Calculated properties

Formula & Case & Theory & Length of the newly formed H-Si bond in the product [Å] \\
\hline
Cl-covered Si(001)-2×1, with one Ge atom just under the site & reaction SiH4(g) + Cl* → H* + SiH3Cl(g) (exchange with a surface group; the two bonds swap partners) at a surface Si atom, in-plane supercell area 2.36 nm² & r²SCAN+rVV10 & 1.49 \\
F-passivated Si(001)-(2×1) & reaction H2(g) + F* → H* + HF(g) (exchange with a surface group; the two bonds swap partners) at a surface Si atom, in-plane supercell area 2.36 nm² & r²SCAN+rVV10 & 1.49 \\